Computed values

SrMg7Zn5 in Imm2 / r²SCAN / reflectance (450 nm) 78 % / reflectance (550 nm) 79 % / reflectance (633 nm) 79 % / reflectance (650 nm) 80 %